r2SCAN+rVV10 gives a surface Al atom (bonded to 6 Ru and 3 Al, and to N, C and Co of the adsorbate; 0.2 Å below the adsorbate-free surface's top heavy atom) beside intact adsorbed Co(CO)3(NO) on pristine RuAl (110) facet (adsorbate coverage of 1.00 per nm²) (remark: at best metastable, as a reacted form is lower) an Al(surface)-Co(adsorbate) bond distance of 2.45 angstrom.